Simulation summary

formula & case & method & remark & result \\
\hline
Si$_{2}$H$_{6}$* → SiH$_{3}$SiH$_{2}$* + H* on Ru/Si-terminated CsCl-type RuSi(110) with 13.4 O/nm² preadsorbed & simulation cell of 0.97 nm² in the surface plane & optB88-vdW//rev-vdW-DF2 & the same calculation in rev-vdW-DF2 missed its lab check on clean surfaces' barriers; the layer has a lower arrangement that the search missed; the saddle has no imaginary mode on a rigid slab; the surface itself rearranges; may include a further rebuilding of the surface; any barrier to entering the layer is left out; DFT didn't follow the whole path & transition-state energy relative to the gas-phase reactant -0.29 eV \\
near-interface hydrogen interstitial in SiO$_{2}$/4H-SiC(11$\bar{2}$0) & d = 1.8 Å from interface 1 into a-SiO$_{2}$, bonding: 1 O (q = +1), 1 O (q = -1) & HSE & one site in one model; its rebonding leaves an atom further out short of a bond; the defect moves or rebonds away from this site; the H stays a proton, with its electrons on the stack's own atoms; its depth differs with its charge; this method missed its lab check; includes rebonding & ΔQ (+1/-1) 4.0 amu^½ Å \\
α-phase Ga$_{2}$O$_{3}$ (space group R-3c) with 4.17% of the O atoms replaced by F (2.6×10²¹ cm⁻³) & periodically repeated neutral dopants, lattice constants fixed at the undoped r2SCAN values, no SOC & HSE06 on r²SCAN geometries & not checked against measurements & E$_{F}$ − E$_{C}$ 1.908 eV \\
amorphous In-Ga-Zn oxide (In:Ga:Zn = 1:2:1) & O atom (bonded to 2 Ga and 1 Zn at 1.83 to 1.92 Å), defect-free, quenched sample 5 & LAK on r²SCAN geometries & such values missed their lab check; a learned potential made the glass & ¹⁷O quadrupolar coupling constant C_Q -4.00 MHz \\